Computed values

gaseous N2F4, name: tetrafluorohydrazine by ωB97X-D3(BJ) -> N-F bond length 1.365 Å, N-N distance 1.456 Å
amorphous In-Ga-Zn-O (In:Ga:Zn = 1:3:6), In atom (bonded to 5 O; 3.45 Å from the defect) at an O vacancy holding one H (charge +1; as H on metal; the missing O was bonded to 1 In, 1 Ga and 1 Zn; nearest metals Ga at 2.0 Å, Zn at 2.3 Å, In at 2.7 Å, Zn at 3.3 Å and Zn at 3.5 Å) by r²SCAN (remark: not checked against measurements; a learned potential made the glass; includes a lasting rearrangement of the glass; without the cell's charged background, about 0.2 eV higher per unit of positive charge; with the core hole its sign may differ) -> initial-state In 1s binding-energy shift (relative to its element's mean in the defect-free film) -0.23 eV, initial-state In 1s binding-energy shift (relative to the same atom without the defect) -0.01 eV
freestanding HfO2 membrane with (111) faces and 2 cation layers, derived from the polar oIII polymorph (Pca2_1), polar axis along c, 4 H2O adsorbed on each surface per 45 Å² cell by LDA on r2SCAN+rVV10 geometries (remark: not checked against measurements; some molecules are loosely bound and turn easily; sensitive to the arrangement of H) -> vacuum level at the polarization's positive face minus that at its negative face -0.28 eV
amorphous SiO2 with 4.1 OH per 100 Å² of surface, tricarbonyl(trimethylenemethane)ruthenium adsorbed on a full inhibitor layer of pivalic acid (bound by tBuCOOH + OH* → C5H9O2* + H2O; 2.8 per nm²), 1.45 nm² periodic slab model by transition-state theory on ωB97M-V//r2SCAN+rVV10 (remark: not checked against measurements; one patch of a glass that a learned potential made; the slab has a lower form; with estimated vibrations) -> Arrhenius activation energy of molecular desorption (250 °C) 0.62 eV, log10 of the rate constant of molecular desorption in s⁻¹ (150 °C) 10.2, log10 of the rate constant of molecular desorption in s⁻¹ (250 °C) 11.6, log10 of the rate constant of molecular desorption in s⁻¹ (350 °C) 12.5
the gas-phase dissociative electron attachment e⁻ + Ir(acac)(C4H6) → Ir(C4H6) + acac⁻, acac: acetylacetonato, ligand: butadiene by B2GP-PLYP-D3(BJ)//ωB97X-D3(BJ) (remark: not checked against measurements) -> thermochemical threshold energy at 0 K 2.61 eV
the reaction Ti(NH2)(Cp)* → Ti(NH2)* + (Cp)* on N/Ti-terminated TiN(100) by rev-vdW-DF2 (remark: this method puts whole depositions too far uphill) -> reaction energy (each species adsorbed separately) 2.03 eV
wurtzite GaN with Zn on 2.08% of the cation sites and O on 2.08% of the anion sites, 0 GPa, Ga47ZnN47O quasirandom supercell, single configuration by GGA-PBEsol (remark: not checked against measurements) -> static permittivity perpendicular to c (at fixed strain) 10.16, static permittivity along c (at fixed strain) 11.24
C (Fd-3m), Ga migration by the interstitial mechanism, path: the lowest for long-range travel along one line, charge +1 by r²SCAN (remark: a rival form or path lies close; this method missed its lab check) -> migration barrier at a hydrostatic volume change of -1.5% 3.534 eV, migration barrier at a hydrostatic volume change of +1.5% 3.577 eV, migration barrier at +2% biaxial strain in the (001) plane in the most favourable orientation 3.733 eV, migration barrier at -1% strain under uniaxial stress along [110] in the most favourable orientation 3.363 eV, migration barrier at +1% strain under uniaxial stress along [110] in the most favourable orientation 3.276 eV
amorphous In-Ga-Zn-O (In:Ga:Zn = 1:3:2), O atom (of a hydroxyl; neighbours Ga at 1.83 Å (which has 4 O), Zn at 2.19 Å (3 O); H at 0.979 Å; 0.98 Å from the defect) at interstitial H (charge -1; as a hydroxyl; nearest metals Ga at 2.3 Å, Zn at 2.5 Å, Ga at 2.8 Å, Zn at 2.8 Å and Ga at 2.9 Å) by LAK on r2SCAN geometries (remark: such values missed their lab check; a learned potential made the glass; metals trap two of the electrons, and in HSE06 such forms are almost never as stable as charge +1) -> quadrupole coupling C_Q of ¹⁷O -6.09 MHz, field-gradient asymmetry η 0.76
interstitial O2 in a-InGaZnO with In:Ga:Zn = 1:2:1, at a void-edge site hosting molecular O2 (S = 1) at q = 0, neither O coordinated to a metal, EF = EC, O2 gas reference by HSE (remark: a learned potential made the glass; not checked against measurements, and a related check on crystals missed; without dispersion; one site in one model) -> formation energy (charge 0) 0.83 eV, formation energy (charge -1) 0.07 eV
Al8Mo3 (C2/m, no. 12), exchange of a host Al atom with a neighboring Al vacancy, migration from Al Wyckoff position 4i (closest atom: Al, 2.65 Å) to Al position 4i (closest atom: Al, 2.68 Å), jump length 2.69 Å, vector (0.04, -0.5, -0.19) in lattice coordinates, β = 101° setting by RPBE + a wind-force scattering model (remark: the same calculation in r2SCAN missed its lab check; the scattering model may not suit this case; may be far off, as the crystal has few carriers; the calculated sign isn't robust; its sign is often wrong in transition metals) -> electron-wind coefficient K, the wind's effective charge times the resistivity (negative if pushed along the electron flow) (current along the jump) -542 μΩ cm
indium substituting for tin in a free-standing black-phosphorus-like puckered SnSe monolayer by r2SCAN+rVV10+SOC (remark: such values missed their lab check) -> transition level above valence band (+1/-1) 0.49 eV, transition level below conduction band (+1/-1) 0.81 eV, transition level relative to the vacuum level (+1/-1) -4.15 eV